* B4AlNSb4 (space group Cm), neutral Sb vacancy (site 4 of 4), calculated in a cell of 30 atoms: r²SCAN computed gap between filled and empty levels 0.000 eV
* alpha-gallium nitride: PBE0@PBE computed smallest direct gap 3.554 eV [expt.: band gap 3.44 eV (direct)]
* Li2Pd3SN8 (space group R-3m): RPBE density of states within about 0.4 eV of the Fermi level 0.591 states/eV per atom
* HfSnO4 (space group Cmmm), (100) surface, 16.9 Å film: LDA ionization potential 7.67 eV
* ordered In0.5Ga0.5AlS3 (space group R3): GW (G0W0 from PBE) computed band gap 2.62 eV
* ordered Si2.5Ge0.5C2 (space group Cm), neutral C vacancy (site 3 of 4), calculated in a cell of 30 atoms: BLYP density of states within about 0.4 eV of the Fermi level 0.101 states/eV per atom
* GeSi2 (space group P1), In substituting for Ge (site 4 of 4), 1 in 12: vdW-DF computed widest gap near the Fermi level 0.546 eV, computed gap between filled and empty levels 0.000 eV
* In2AlN3 (100) (space group Cmc2_1), 15.4 Å thick film: GGA-PBE mean distance to the nearest neighbour 1.986 Å, distance between the film's outermost nuclei 13.49 Å, shortest distance between two atoms 1.891 Å
* PbSbAsO6 (11-20) (space group P312), 7.8 Å thick film: GGA-PBE ionization potential 7.21 eV
* eta2-AlCu, Ag substitutional on Cu (site 3 of 3), sublattice concentration 1/15: r²SCAN substitution energy 0.78 eV
* Si2Ge2H, two-dimensional (2D) nanosheet, outermost H replaced by F: r²SCAN electron affinity 6.65 eV
* ordered LiTa0.5Nb0.5O3 (11-20) (space group R-3), 7.8 Å thick film: WC (remark: doubtful: it includes the strain energy of another functional's geometry) surface energy 1.35 J/m²
* beta-FeB (space group Pnma), (010) surface, 7.4 Å film: CHGNet 0.3.0 (machine-learned potential) surface energy 1.67 J/m²
* ordered ZrAs0.25P1.75 (space group Pm): GGA-PBEsol mean distance from As to its 7 nearest neighbours 2.660 Å, mean distance from P to its 7 nearest neighbours 2.680 Å
* WTi3O8 (space group Cmmm), Ta substitutional on Ti (site 1 of 2), sublattice concentration 1/6: GGA-PBE substitution energy 1.23 eV
* YTh3 (111) (space group Pm-3m), 8.6 Å thick film: GGA-PBEsol computed band gap 0.00 eV
* BiSbSe2Te (space group Cm), Cl substitutional on Se (site 1 of 4), sublattice concentration 1/12: r²SCAN+D3(BJ) lattice constant c 10.08 Å, mean distance from the doped site to its 3 nearest neighbours 2.969 Å, change in volume per atom 0.781 %
* ThGa2 (space group P6/mmm), Si substitutional on Ga, -0.75% biaxial strain in the (0001) plane, 1/16 doping: GGA-PBEsol (remark: doubtful) density of states within about 0.4 eV of the Fermi level 0.493 states/eV per atom
* Hg2ZnTe3 (space group C2), neutral Zn antisite on the Te site (4-fold site), 24-atom supercell, -2% in-plane biaxial strain, (100)-oriented in the ordered crystal's frame, pure-element reservoirs: GGA-PBEsol formation energy 1.35 eV
* Mg3Zn3Te5Se (space group P31m): HSE06@PBE computed band gap 1.90 eV
* TaSiAs (space group P4/nmm), Hf substituting for Ta, 1 in 8: TPSS (remark: doubtful: it includes the strain energy of another functional's geometry) substitution energy -0.71 eV
* AuCuSn2 (space group P-3m1): PET-OMat-S (machine-learned potential) volume 21.6 Å³ per atom
* ordered Sc0.5Ga0.5N (001) (space group Fd-3m), 10.9 Å thick film: PET-OMAD-S (machine-learned potential) surface energy 1.03 J/m²
* BeCo2Si (110) (space group Fm-3m), 9.4 Å thick film: LDA (remark: doubtful: it includes the strain energy of another functional's geometry) surface energy 2.77 J/m²
* Al2NP (11-20) (space group R3m), 5.2 Å thick film: GGA-PBEsol (remark: doubtful: it includes the strain energy of another functional's geometry) surface energy 0.99 J/m²
* NiFe (11-20) (space group P-6m2), 6.2 Å thick film: r²SCAN net magnetic moment 1.87 μB per atom
* ordered Hf0.75Zr0.25Se2 (space group P-3m1), two-dimensional (2D) nanosheet, 2L: HSE06@PBE computed band gap 1.15 eV
* CuPt-ordered InP0.5As0.5 (11-20), 8.5 Å thick film: PBE+D3(BJ) (remark: doubtful: it includes the strain energy of another functional's geometry) surface energy 0.70 J/m²
* HfGeSi4N8 (space group P1): GGA-PBEsol mean electron effective mass 0.64 electron masses
* LiLa2FeO6 (space group R-3), Co substitutional on Fe, sublattice concentration 1/4: r²SCAN (remark: doubtful: two programs disagree under PBEsol) net spin moment of the cell 11 μB
* Zr3NbC4 (11-20) (space group R-3m), 8.2 Å thick film: GGA-PBE surface energy 3.08 J/m²
* ordered In0.5Ga0.5Se, two-dimensional (2D) nanosheet: HSE (remark: doubtful) ionization potential 6.57 eV